[r2SCAN meta-GGA] Mg-Ir compound Mg5Ir3 (space group Cmmm, #65): iridium 5d occupation number per atom = 8.7, barycentre of the filled part of the Ir 5d band referenced to the Fermi energy = -2.08 eV
[r2SCAN meta-GGA] Mo-Cr-Pt compound MoCr4Pt (space group F-43m, #216): molybdenum 4d occupation number per atom = 5.3, barycentre of the filled part of the Mo 4d band referenced to the Fermi energy = -2.29 eV, chromium 3d occupation number per atom = 5.1, barycentre of the filled part of the Cr 3d band referenced to the Fermi energy = -2.25 eV, platinum 5d occupation number per atom = 8.8, barycentre of the filled part of the Pt 5d band referenced to the Fermi energy = -4.22 eV
[r2SCAN meta-GGA] Sc-Co-Al compound Sc6Co7Al16 (space group Fm-3m, #225): scandium 3d occupation number per atom = 1.9, barycentre of the filled part of the Sc 3d band referenced to the Fermi energy = -1.93 eV, cobalt 3d occupation number per atom = 8.1, barycentre of the filled part of the Co 3d band referenced to the Fermi energy = -1.74 eV, aluminum 3p occupation number per atom = 2.4, barycentre of the filled part of the Al 3p band referenced to the Fermi energy = -3.68 eV
[r2SCAN+rVV10] C16H8Br2F4N2 (space group P-1, #2): carbon 2p occupation number per atom = 2.6, centroid of the occupied C 2p PDOS (E_VBM = 0) = -5.01 eV, hydrogen 1s occupation number per atom = 0.7, centroid of the occupied H 1s PDOS (E_VBM = 0) = -5.68 eV, nitrogen 2p occupation number per atom = 3.6, centroid of the occupied N 2p PDOS (E_VBM = 0) = -3.21 eV
[r2SCAN meta-GGA] mercury ruthenium fluoride Hg3RuF6 (space group P-31m, #162): mercury 5d occupation number per atom = 10, barycentre of the filled part of the Hg 5d band referenced to the Fermi energy = -6.85 eV, ruthenium 4d occupation number per atom = 5.3, barycentre of the filled part of the Ru 4d band referenced to the Fermi energy = -5.79 eV, fluorine 2p occupation number per atom = 5.5, barycentre of the filled part of the F 2p band referenced to the Fermi energy = -4.89 eV
[r2SCAN meta-GGA] calcium scandium hafnium phosphide Ca2ScHfP4 (space group P2/m, #10): scandium 3d occupation number per atom = 1.7, hafnium 5d occupation number per atom = 2.8, phosphorus 3p occupation number per atom = 4.3, barycentre of the filled part of the P 3p band referenced to the Fermi energy = -1.76 eV
[r2SCAN meta-GGA] NiIr5Zn6 (space group Cmmm): nickel 3d occupation number per atom = 9.0, barycentre of the filled part of the Ni 3d band referenced to the Fermi energy = -1.40 eV, iridium 5d occupation number per atom = 8.5, barycentre of the filled part of the Ir 5d band referenced to the Fermi energy = -2.33 eV, zinc 3d occupation number per atom = 9.9, barycentre of the filled part of the Zn 3d band referenced to the Fermi energy = -6.88 eV
[r2SCAN meta-GGA] distorted perovskite calcium hafnium sulfide: hafnium 5d occupation number per atom = 2.6, sulfur 3p occupation number per atom = 4.9, centroid of the occupied S 3p PDOS (E_VBM = 0) = -2.13 eV
[r2SCAN meta-GGA] BaIn (space group Cmcm): barium 5p occupation number per atom = 5.9, barycentre of the filled part of the Ba 5p band referenced to the Fermi energy = -14.38 eV, indium 5s occupation number per atom = 1.5, barycentre of the filled part of the In 5s band referenced to the Fermi energy = -5.13 eV, indium 5p occupation number per atom = 2.7, barycentre of the filled part of the In 5p band referenced to the Fermi energy = -1.49 eV
[r2SCAN+rVV10] AsN (space group C2/m): arsenic 4s occupation number per atom = 1.8, centroid of the occupied As 4s PDOS (E_VBM = 0) = -9.81 eV, arsenic 4p occupation number per atom = 3.0, centroid of the occupied As 4p PDOS (E_VBM = 0) = -2.44 eV, nitrogen 2p occupation number per atom = 3.0, centroid of the occupied N 2p PDOS (E_VBM = 0) = -6.58 eV
[r2SCAN meta-GGA] neodymium copper tungsten oxide NdCuW2O8 (space group P-1, #2): neodymium 5d occupation number per atom = 1.0, centroid of the occupied Nd 5d PDOS (E_VBM = 0) = -5.25 eV, copper 3d occupation number per atom = 9.6, centroid of the occupied Cu 3d PDOS (E_VBM = 0) = -0.77 eV, tungsten 5d occupation number per atom = 3.1, centroid of the occupied W 5d PDOS (E_VBM = 0) = -6.27 eV
[r2SCAN meta-GGA] Sc-Ir-In compound Sc2IrIn8 (space group P4/mmm, #123): indium 5p occupation number per atom = 2.1, barycentre of the filled part of the In 5p band referenced to the Fermi energy = -3.65 eV
[r2SCAN meta-GGA] La3Ge2Cl (space group Immm, #71): germanium 4p occupation number per atom = 3.1, barycentre of the filled part of the Ge 4p band referenced to the Fermi energy = -1.09 eV, chlorine 3p occupation number per atom = 5.3, barycentre of the filled part of the Cl 3p band referenced to the Fermi energy = -6.18 eV
[r2SCAN meta-GGA] Ni-Pt-Au compound NiPtAu2 (space group P4mm, #99): nickel 3d occupation number per atom = 8.7, barycentre of the filled part of the Ni 3d band referenced to the Fermi energy = -2.00 eV, platinum 5d occupation number per atom = 9.1, barycentre of the filled part of the Pt 5d band referenced to the Fermi energy = -3.24 eV, gold 5d occupation number per atom = 9.7, barycentre of the filled part of the Au 5d band referenced to the Fermi energy = -4.42 eV
[r2SCAN meta-GGA] Pd-Pt-Au compound Pd2PtAu (space group R3m, #160): palladium 4d occupation number per atom = 9.3, barycentre of the filled part of the Pd 4d band referenced to the Fermi energy = -2.33 eV, platinum 5d occupation number per atom = 8.9, barycentre of the filled part of the Pt 5d band referenced to the Fermi energy = -3.04 eV, gold 5d occupation number per atom = 9.7, barycentre of the filled part of the Au 5d band referenced to the Fermi energy = -4.15 eV
[r2SCAN meta-GGA] ruthenium palladium arsenide RuPdAs6 (space group C2/m, #12): ruthenium 4d occupation number per atom = 7.4, barycentre of the filled part of the Ru 4d band referenced to the Fermi energy = -2.61 eV, palladium 4d occupation number per atom = 9.0, barycentre of the filled part of the Pd 4d band referenced to the Fermi energy = -4.45 eV, arsenic 4s occupation number per atom = 1.7, barycentre of the filled part of the As 4s band referenced to the Fermi energy = -11.29 eV